Computed values

Crystal	Space group	System	Method	Result	observed
Pd5Bi2	C2/m, #12	-	r2SCAN+rVV10	ΔEf -0.3 eV/atom	-
NaB6	Pm-3m, #221	-	PBEsol	net magnetization 0.0 μB per atom	-
Sr2Al3Ge	R-3m, #166	-	r2SCAN	volume per atom 23 Å³/atom	-
CdCl2-type NiCl2	-	-	r2SCAN+rVV10	shear modulus 18 GPa; elastic modulus 46 GPa	-
HfNi4P2	P42/mnm	-	r2SCAN	volume per atom 12 Å³/atom	-
(170)-oriented Y2Zn3 surface	Cmcm, #63	-	r2SCAN	work function 3.6 eV	-
MgTaPd6	P4/mmm, #123	-	r2SCAN	density ρ 11.53 g/cc; formation energy with respect to competing phases 8 meV/atom; atomization energy per atom 4.83 eV/atom; total DOS at the Fermi energy 0.36 per eV per atom	-
PdHf7Zr8O32	P1, #1	-	r2SCAN	volume per atom 11 Å³/atom	-
Mg2Ga	P-62c, #190	-	r2SCAN	density ρ 3.33 g/cc; formation energy with respect to competing phases -3 meV/atom; atomization energy per atom 2.24 eV/atom; total DOS at the Fermi energy 0.29 per eV per atom	density 3.25 g/cm³ (single crystal, X-ray density)
Lu3Ni2Ga4	Pnma	(103) surface, no spin	r2SCAN	work function 3.4 eV	-
Y16C7BiS8	P-1, #2	-	HSE06	volume per atom 20 Å³/atom	-
Mn2Fe(CN)6	P-31m	-	r2SCAN	volume per atom 13 Å³/atom	-